Computed values

Task: estimate the r2SCAN+rVV10 result for pentakis(dimethylamido)tantalum adsorbed on a full inhibitor layer of (dimethylamino)trimethylsilane (bound by SiMe3(NMe2) + H* → SiC3H9* + C2H7N; 0.7 per nm²) on SiOCH, modeled as methylated amorphous SiO2 with 2.8 Si-CH3 and 1.4 OH per nm² (simulation cell cross-section 1.45 nm²) (remark: one patch of a glass that a learned potential made; the slab may have a lower form).
Answer: shortest hydrogen–silicon distance, from the molecule to the surface 2.78 angstrom, vertical position of the precursor's Ta atom relative to the topmost non-hydrogen atom of the unperturbed layer, positive above 0.4 angstrom and net molecular charge in the adsorbed state (Bader partitioning) 0.02 e